GaF$_{3}$(01$\bar{1}$2) (6-fold coordinated site), top Ga atom (originally bonded to 6 F) carrying 2 Me2amd (the surface has 2 F fewer; Me2amd = N,N'-dimethylacetamidinate), surface area of 2.01 nm² per cell by r2SCAN+rVV10 (remark: a state may be metastable) -> atomic charge of Ga from Bader analysis 2.04 e, total Bader charge of the ligands -0.77 e, outward atomic displacement of Ga 0.27 Å, shortest bond distance from the Ga atom to the surface 1.87 Å, number of surface atoms still bonded to the Ga atom 4